DFT results

## triclinic Ca₃La₂O₁₂Sb₂Sr in P1
r2SCAN results
closest Sb–O contact distance: 1.98 Å
closest Ca–O contact distance: 2.27 Å
closest La–O contact distance: 2.39 Å
closest Sr–O contact distance: 2.49 Å

## orthorhombic CoFe₁₄Ga in Cmmm
r2SCAN results
shortest Fe–Fe bond length: 2.45 Å
closest Fe–Co contact distance: 2.47 Å
closest Fe–Ga contact distance: 2.48 Å

## triclinic C₂₃H₁₅NO in P1̄
r2SCAN+rVV10 results
closest C–H contact distance: 1.08 Å
closest C–O contact distance: 1.24 Å
closest C–N contact distance: 1.31 Å
shortest C–C bond length: 1.33 Å

## orthorhombic In₂Mg₅ in Ibam
r2SCAN results
closest Mg–In contact distance: 2.94 Å

## Mn2Pd5Si in Pbam
r2SCAN results
closest Pd–Si contact distance: 2.49 Å
closest Mn–Pd contact distance: 2.64 Å

## monoclinic PmPrRb₂Se₄ in P2/m
r2SCAN+rVV10 results
closest Pm–Se contact distance: 2.96 Å
closest Pr–Se contact distance: 2.99 Å
closest Rb–Se contact distance: 3.42 Å

## monoclinic BaCuSn in C2/m
r2SCAN results
closest Cu–Sn contact distance: 2.57 Å
closest Ba–Cu contact distance: 3.23 Å

## TaRhGa in P63/mmc
r2SCAN results
closest Rh–Ga contact distance: 2.56 Å
shortest Ta–Ta bond length: 2.66 Å

## BaScTe3 in Pnma
r2SCAN+rVV10 results
closest Sc–Te contact distance: 2.85 Å
closest Ba–Te contact distance: 3.49 Å

## monoclinic TiW₄ in C2/m
r2SCAN results
shortest W–W bond length: 2.72 Å
closest Ti–W contact distance: 2.73 Å

## orthorhombic Pd₅Pt₂Zn in Pbam
r2SCAN results
closest Pd–Zn contact distance: 2.69 Å
closest Pd–Pt contact distance: 2.71 Å

## tetragonal CaCo₂Ge₂ in I4/mmm
r2SCAN results
closest Co–Ge contact distance: 2.32 Å
closest Ca–Ge contact distance: 3.10 Å

## orthorhombic B₂Co₆Ga in Immm
r2SCAN results
shortest B–B bond length: 1.78 Å
closest Co–B contact distance: 2.01 Å
closest Co–Ga contact distance: 2.31 Å

## monoclinic C₁₇H₁₈O₄ in Cc
r2SCAN+rVV10 results
closest H–O contact distance: 0.97 Å
closest C–H contact distance: 1.08 Å
shortest C–C bond length: 1.35 Å
closest C–O contact distance: 1.35 Å

## monoclinic As₄HfNi₃PdTiZr in Pm
r2SCAN results
closest Ni–As contact distance: 2.33 Å
closest Pd–As contact distance: 2.47 Å
closest Zr–As contact distance: 2.60 Å
closest Ti–As contact distance: 2.65 Å
closest Hf–As contact distance: 2.68 Å

## tetragonal LaORuSb in P4/nmm
r2SCAN results
closest La–O contact distance: 2.41 Å
closest Ru–Sb contact distance: 2.57 Å

## hexagonal MoRu₃ in P6₃/mmc
r2SCAN results
closest Mo–Ru contact distance: 2.68 Å

## monoclinic AsGe₃Te₆ in P2₁/m
r2SCAN+rVV10 results
closest As–Te contact distance: 2.64 Å
closest Ge–Te contact distance: 2.68 Å
shortest Te–Te bond length: 2.86 Å

## monoclinic PtSnSr in C2/m
r2SCAN results
closest Pt–Sn contact distance: 2.64 Å
closest Sr–Pt contact distance: 3.01 Å

## tetragonal BPd₃Y in P4mm
r2SCAN results
closest Pd–B contact distance: 2.09 Å
closest Y–Pd contact distance: 2.87 Å

## Y3Ti4O12 in Pnma
r2SCAN+U results
closest Ti–O contact distance: 1.82 Å
closest Y–O contact distance: 2.22 Å

## monoclinic O₄PbRa₃ in C2/m
r2SCAN results
closest Pb–O contact distance: 2.20 Å
closest Ra–O contact distance: 2.54 Å

## trigonal Ni₃P₂Se₈ in P3̄m1
r2SCAN+rVV10 results
closest P–Se contact distance: 2.09 Å
closest Ni–Se contact distance: 2.34 Å

## orthorhombic CuF₈Mg₂Na in Cmmm
r2SCAN results
closest Cu–F contact distance: 1.88 Å
closest Mg–F contact distance: 1.96 Å
closest Na–F contact distance: 2.11 Å

## orthorhombic Al₅Si₆Sr₄ in Cmc2₁
r2SCAN results
shortest Si–Si bond length: 2.42 Å
closest Al–Si contact distance: 2.46 Å
closest Sr–Si contact distance: 3.10 Å

## rhombohedral AmB₂HfO₆ in R3̄c
r2SCAN results
closest B–O contact distance: 1.37 Å
closest Hf–O contact distance: 2.08 Å
closest Am–O contact distance: 2.58 Å

## monoclinic C₁₄H₁₈Ag₂Br₄N₂ in P2₁/c
r2SCAN+rVV10 results
closest C–H contact distance: 1.08 Å
closest C–N contact distance: 1.34 Å
closest H–Br contact distance: 2.69 Å
closest Ag–Br contact distance: 2.71 Å

## rhombohedral I₆In₂Pb in R3
r2SCAN+rVV10 results
closest In–I contact distance: 2.90 Å
closest Pb–I contact distance: 3.19 Å

## triclinic Ga₂HgS₃Te in P1
r2SCAN+rVV10 results
closest Ga–S contact distance: 2.28 Å
closest Hg–S contact distance: 2.56 Å
closest Ga–Te contact distance: 2.60 Å

## orthorhombic AlAu₃Gd₃Mg₂ in Amm2
r2SCAN results
closest Au–Al contact distance: 2.68 Å
closest Mg–Au contact distance: 2.78 Å
closest Gd–Au contact distance: 3.03 Å

## monoclinic Ag₂CaIn₂ in C2/m
r2SCAN results
closest Ag–In contact distance: 2.77 Å
closest Ca–Ag contact distance: 3.19 Å

## orthorhombic Ge₆Nb₂Ti in C222
r2SCAN results
shortest Ge–Ge bond length: 2.65 Å
closest Ti–Ge contact distance: 2.66 Å
closest Nb–Ge contact distance: 2.69 Å